r²SCAN run on amorphous InGaZnO4, Ga atom (bonded to 4 O; 3.82 Å from the defect) at an O vacancy (charge +2; the missing O was bonded to 3 In and 1 Zn; nearest metals Zn at 1.7 Å, In at 2.2 Å, In at 2.3 Å, Ga at 3.1 Å and Ga at 3.3 Å) (remark: such values missed their lab check; a learned potential made the glass; includes a lasting rearrangement of the glass) finished: quadrupole coupling C_Q of ⁷¹Ga = 10.0 MHz, field-gradient asymmetry η = 0.26